Simulation summary

H interstitial at Si3N4/polar Al0.25Ga0.75N interfaces, within amorphous Si3N4, 5.7 Å from interface 2, where it meets the (000-1) nitrogen face of Al0.25Ga0.75N, attached to 1 N at charge +1 versus 1 Si at charge -1 by r²SCAN (remark: one site in one model; the defect moves or rebonds away from this site; its depth differs with its charge; the same calculation in HSE06 missed its lab check) => +1/-1 CTL relative to the Al0.25Ga0.75N VBM 2.06 eV
N-on-O substitution close to the Al2O3/Al0.25Ga0.75N(0001) heterointerface, 1.7 Å into amorphous Al2O3 from interface 2 (N face, (000-1), of Al0.25Ga0.75N), site bonded to 3 Al by TASK (remark: one site in one model; the defect moves or rebonds away from this site; the same calculation in HSE06 missed its lab check) => 0/-1 CTL relative to the Al0.25Ga0.75N VBM 0.67 eV
interstitial H near the interface of SiO2 on the polar faces of Al0.25Ga0.75N, 0.0 Å into the amorphous SiO2 from interface 2, the N face, (000-1), of Al0.25Ga0.75N against SiO2, bonded to 1 O at charge +1, bonded to 1 N at charge -1 by r²SCAN (remark: one site in one model; a metastable level in HSE06; the H stays a proton, with its electrons on the stack's own atoms; the same calculation in HSE06 missed its lab check) => 0/-1 CTL relative to the Al0.25Ga0.75N VBM 2.48 eV